Computed values

According to PET-MAD-S 1.6 (machine-learned potential), Ba1 P3 in No. 14 has an average volume per atom of 25.4 Å3/atom.

According to r2SCAN+rVV10, Pb2SeTe in P4/nmm (+0.8% biaxial strain in the (001) plane) has an average volume per atom of 32.1 Å3/atom.